DFT results

## gas-phase dissociative ionization e⁻ + Hf(OMe)4(PH3) → Hf(OMe)3(PH3) + OCH3⁺ (rearranged) + 2 e⁻
B2GP-PLYP-D3(BJ)//ωB97X-D3(BJ) results
remark: not checked against measurements
thermochemical threshold E_th(0 K): 12.27 eV

## CCHCH(C)O/Ru(0001)
RPBE//rev-vdW-DF2 results
remark: the same calculation in rev-vdW-DF2 missed its lab check
energy of formation from CH4(g), H2O(g) and H2(g): 6.35 eV

## wurtzite GaN (P63mc), Cr on Ga's site, net spin 3 μB at charge 0 and 4 μB at charge -1
HISS results
ΔQ in the one-dimensional configuration coordinate diagram (0/-1): 1.29 amu^½ Å
maximum displacement of any atom between the q = 0 and q = -1 geometries: 0.16 Å

## Zr-substituted wurtzite AlN (cation-site fraction 6.25%) with compensating cation vacancies (cation-site fraction 2.08%), (0001) film at +2% biaxial strain, one quasi-random Al44Zr3N48 cell, single domain
DFT (r2SCAN) results
remark: the same calculation in r2SCAN+rVV10 missed its lab check
clamped-film piezoelectric coefficient d33,f along the film normal: 9.05 pm/V

## one Sn atom on a free-standing trigonal-prismatic (1H) MoS2 monolayer with two adjacent S top-bottom pairs missing
RPBE on r2SCAN+rVV10 geometries results
remark: the same calculation in r2SCAN+rVV10 missed its lab check
transition-state energy relative to the isolated atom, for passage through the sheet: 0.25 eV
relative energy of the pass-through transition state (zero: adatom on pristine sheet): 0.88 eV

## amorphous Al2O3 with 7.2 OH/nm², Mo(CO)6 adsorbed on a full inhibitor layer of butylamine (bound by BuNH2 + OH* → C4H10N* + H2O; 3.6 per nm²), less one molecule per cell,, 1.11 nm² cell
r2SCAN+rVV10 results
remark: one patch of a glass that a learned potential made; the slab has a lower form
shortest O–H distance between the molecule and the surface (O in the molecule, H in the surface): 2.16 Å
height of the precursor Mo atom above the topmost heavy atom of the undisturbed layer: 0.1 Å
net Bader charge on the adsorbed molecule: -0.04 e

## (100) 180° DW in the tetragonal phase of PbTi0.833Hf0.167O3, one random arrangement of 180 sites
r2SCAN+rVV10 results
Pb mean bond length (domain interior): 2.717 Å
Ti mean bond length (domain interior): 1.991 Å
Hf mean bond length (domain interior): 2.085 Å
⟨d(Pb)⟩ at the DW: 2.841 Å
⟨d(Ti)⟩ at the DW: 1.995 Å
⟨d(Hf)⟩ at the DW: 2.079 Å

## HCl adsorbed on Mo(110) precovered with 5.3 Cl per nm², 1.12 nm² cell
RPBE//rev-vdW-DF2 results
remark: the same calculation in rev-vdW-DF2 missed its lab check on clean surfaces; an adsorbed state may be short-lived
adsorption energy, with more negative values meaning stronger binding: 0.27 eV
change in E_ads with respect to the pristine surface (positive = less strongly bound): 0.21 eV

## Ge(100)-(2×1), with one H on each dimer atom, etch step (*Ge)2GeF2 + F2(g) → (*Ge)GeF3 + *GeF (F2 breaking the Ge-Ge back bond; once the site has reacted with 1 HF), 1.28 nm² cell
r2SCAN+rVV10 results
remark: its k-points omit Γ, so the gap may be too wide
energy of the highest occupied state of the initial slab, referenced to vacuum: -5.26 eV
energy of the lowest unoccupied state of the initial slab, referenced to vacuum: -3.79 eV
highest occupied energy level of the slab relative to vacuum after the reaction step and removal of any gaseous product: -5.58 eV
vacuum-aligned lowest unoccupied level of the product slab, free of gaseous products: -4.06 eV

## PZT 50/50 (R3m), Sb_Zr center, in the growth that favours it most, with chemical potentials relative to the elements of -0.06 eV for Sb and -6.37 eV for Zr
r2SCAN with HSE06 band edges results
remark: not checked against measurements
formation energy at the VBM for charge state +1: -1.90 eV
defect formation energy with E_F halfway between the VBM and CBM: 0.04 eV

## non-crystalline Ga-Zn oxide of metal composition Ga:Zn = 1:5, O atom (bonded to 1 Ga and 2 Zn; 2.84 Å from the defect) at interstitial H (charge -1; as H on metal; nearest metals Ga at 1.6 Å, Zn at 2.0 Å, Zn at 2.8 Å, Zn at 2.9 Å and Zn at 3.1 Å)
LAK on r2SCAN geometries results
remark: such values missed their lab check; a learned potential made the glass; usually not the lowest form at this charge; includes a lasting rearrangement of the glass
NQCC C_Q for ¹⁷O: 3.07 MHz

## low-density a-InGaZnO4 (ρ = 4.75 g/cm³), O atom (bonded to 1 Ga and 2 Zn; 3.45 Å from the defect) at interstitial H (charge +1; as a hydroxyl; nearest metals Zn at 2.4 Å, Zn at 2.4 Å, Ga at 2.7 Å, In at 2.9 Å and Zn at 3.4 Å)
LAK on r2SCAN geometries results
remark: such values missed their lab check; a learned potential made the glass
NQCC C_Q for ¹⁷O: 4.48 MHz

## a free-standing (011) film of 6 cation layers cut from polar orthorhombic (Pca21) HfO2, polar axis c, 1×2 cell, with 1 × (O²⁻ added on the positive face and O²⁻ taken off on the negative face) per 74 Å² cell
HSE06 on r2SCAN+rVV10 geometries results
remark: not checked against measurements; the k-mesh can miss a band edge
ionization potential E_vac − E_VBM at the positively polarized surface: 5.89 eV
IP (P⁻ surface): 6.58 eV
EA (positive polar face): 1.87 eV
electron affinity χ of the negatively poled surface: 2.57 eV
calculated band gap (counting any surface states): 4.01 eV

## NH2- and H-passivated Si(100)-2×1 (one of each per dimer, NH2 lining one side of the row and H the other), Cl atom (bonded to Al; one of 3 alike) of intact adsorbed AlCl3, coverage 0.85 per nm²
HSE06 ΔSCF on r2SCAN+rVV10 geometries results
remark: not checked against measurements
ΔE_B(Cl 2p3/2) relative to Al-bonded Cl in AlCl3 gas: -3.07 eV

## amorphous 1:2:1 indium-gallium-zinc oxide, Ga atom (neighbours O at 1.82, 1.89, 1.90 and 1.92 Å; nearest metal Zn at 3.03 Å; 4.65 Å from the defect) at an O vacancy (charge +1; the missing O was bonded to 2 Ga and 1 Zn; nearest metals Ga at 1.6 Å, Zn at 2.6 Å, Ga at 2.7 Å, Ga at 2.9 Å and Ga at 3.1 Å)
HSE06 on r2SCAN geometries results
remark: not checked against measurements; a learned potential made the glass; this method's Ga and In couplings were 30 to 70% too small in two measured radicals; the isotropic part lacks core polarization; this form is never the stable one in HSE06
isotropic component of the ⁶⁹Ga hyperfine coupling tensor: 91.0 MHz
principal value of A(⁶⁹Ga) with the smallest magnitude: 87.0 MHz
intermediate-magnitude principal component of the gallium-69 hyperfine interaction: 88.0 MHz
largest-magnitude principal value of the ⁶⁹Ga hyperfine tensor: 98.0 MHz

## α-quartz SiO2 (P3221), As on Si's site next to F on O's site, charge -1, spin 1/2, about C1 symmetry, nucleus: O with 1 Si at 1.60 Å and 1 As at 1.83 Å, 1.83 Å from the atom with the most spin
r2SCAN on HSE06 geometries results
remark: this charge is never the stable one
eQV_zz/h at the ¹⁷O nucleus: -6.49 MHz
spin-up minus spin-down electron count in the atom's Voronoi cell: 0.048 electrons